* hexagonal Y3CuGa2Al3(10-10) surface (space group P-62m, #189), 17.9 Å film: HSEsol calculated energy band gap 0.0 eV
* Sc2IrNi2Pt (space group C2/m): r2SCAN calculated energy band gap 0.0 eV
* monoclinic Mg2Ga3AlO8 (space group C2/m, #12), point defect V_Mg^{0}, 28-atom cell: DD-RSH-CAM calculated occupied-unoccupied gap 2.926 eV, total magnetic moment per cell 2 μB, maximum site-projected spin moment 0.771 μB
* Sn2Ge2S3Se5, sheet: PBEsol calculated widest DOS gap near the Fermi level E_F 0.387 eV, calculated occupied-unoccupied gap 0.387 eV
* Chevrel-phase Mo6TlS8, point defect Se_S (3-fold site), 1 in 16: PBEsol electronic density of states near the Fermi level (within about 0.4 eV) 0.615 states/eV per atom
* AuCu8, (101) slab, about 10 Å thick ({311} on the underlying cubic axes): r2SCAN electronic density of states near the Fermi level (within about 0.2 eV) 0.317 states/eV per atom
* orthorhombic TbIr2B2 (space group Fddd, #70): PET-OMat-S (machine-learned potential) formation energy -0.7 eV/atom
* orthorhombic Fe3NiB2 (space group Fmm2, #42): PBEsol electronic density of states near the Fermi level (within about 0.4 eV) 0.773 states/eV per atom, DOS spin polarization near E_F -22.17 %, maximum site-projected spin moment 2.008 μB
* monoclinic LiRuO3 (space group C2/m, #12): WC electronic density of states near the Fermi level (within about 0.4 eV) 0.459 states/eV per atom
* cubic Pd7Al (space group Fm-3m, #225), point defect V_Pd^{0} (next to 2 Al and 10 Pd), 32-atom cell, Al-rich: PBEsol defect formation enthalpy ΔH_f 1.2 eV
* trigonal Cd3Hg3S4Se2 (space group P3m1, #156), point defect P_Se (next to 4 Cd), 1 in 6: PBEsol substitution energy 2.0 eV
* hexagonal ScNi2Al3 (space group P6_3/mmc, #194), point defect V_Al^{0} (4-fold site), 48-atom cell: PBEsol electronic density of states near the Fermi level (within about 0.4 eV) 0.422 states/eV per atom
* tetragonal Ag4Cu3 (space group I4mm, #107): PBEsol calculated energy band gap 0.0 eV
* orthorhombic ordered Ge0.5Si0.5C(1 0 0) surface (space group Ama2, #40), 10.6 Å film: r2SCAN+SOC vacuum work function 5.0 eV
* hexagonal ZrCoZn(10-10) surface (space group P-62m, #189), 11.7 Å film: HSE06 electronic density of states near the Fermi level (within about 0.2 eV) 0.533 states/eV per atom
* tetragonal AcZnAsO(1 0 0) surface (space group P4/nmm, #129), 8.3 Å film: TASK ionization potential 3.5 eV
* CoSe2 (space group Fd-3m), (001) surface, 11.9 Å film: LDA electronic density of states near the Fermi level (within about 0.2 eV) 0.704 states/eV per atom
* orthorhombic Y2Pt4NiGa3 (space group C222, #21), point defect Al_Pt (site 2 of 3), 1 in 12: r2SCAN substitution energy 1.0 eV
* CaLa2O2 (space group I4/mmm): LDA elastic constant C33 32.57 GPa, elastic constant C44 10.20 GPa, ν (Hill average) 0.264, longitudinal wave speed c_L in a polycrystal 3.730 km s⁻¹, polycrystalline transverse sound velocity 2.112 km s⁻¹, θ_D^el 227.2 K
* monoclinic CdHgZn2Te4(0 1 0) surface (space group Cm, #8), 8.8 Å film: HSE12 calculated energy band gap 2.5 eV
* monoclinic TaMo(0 1 0) surface (space group C2/m, #12), 4.5 Å film: HISS+SOC vacuum work function 4.6 eV
* ZrTiZn4 (space group F-43m), neutral Zr vacancy, 24-atom cell: HSE06 (remark: doubtful) total magnetic moment per cell 8.565 μB
* Cs2ZnSnTe4 (space group I-42m), (100) surface, 18.0 Å film: r2SCAN calculated energy band gap 1.4 eV
* monoclinic WMoSSe3 (space group P2_1/m, #11), point defect V_W^{0}, 24-atom cell, from the pure elements: LDA (remark: doubtful: it includes the strain energy of another functional's geometry) defect formation enthalpy ΔH_f 4.7 eV